ωB97M-V without VV10//ωB97X-D3(BJ) predicts that gaseous Cr(CO)4(CNMe) (name: tetracarbonyl(methyl isocyanide)chromium) (remark: not checked against measurements) has a mean static electronic polarisability of 20.4 Å3.